Calculated properties

crystal & symmetry & system & theory & theoretical Eg^dir [eV] & lab value \\
\hline
gallium monophosphide & R-3m & - & PBE+D3(BJ) & 1.211 & GaP (F-43m): smallest direct gap = 2.9 eV (0 K) \\
I-aurous bromide & I41/amd & (110) biaxial strain, ε = -1% & HSE06@PBE & 2.313 & - \\